Computed values

According to r²SCAN+rVV10, La₈SiSe₄S₃ (R3̄m) has a shear modulus of 40.8 GPa, a Young's modulus of 104 GPa, a Poisson ratio of 0.27, a density of 5.88 g/cm³, a hydrostatic bulk modulus of 75.9 GPa and a universal anisotropy index of 1.9.
At the r²SCAN+rVV10 level, Cs₆Br₅Cl (C2/m) shows an electron density of states mass of 0.39 m_e, an effective density of conduction states at 300 K of 6e+18 per cm³, a distance to the next conduction band of 1.15 eV, a hole mass of 4.8 m_e, a hole density of states mass of 16 m_e and an effective density of valence states at 300 K of 1.6e+21 per cm³.
At the DFT-r2SCAN level, RhZn₄Ga (C2/c) shows a wavelength (dip in reflectance) of 440 nm and a reflectance (dip in reflectance) of 53 %.
According to r²SCAN+U, Sr₃TiMo₂O₉ (C2) has a nearest neighbours (Ti–O) of 1.92 Å, a nearest neighbours (Mo–O) of 1.97 Å and a nearest neighbours (Sr–O) of 2.76 Å.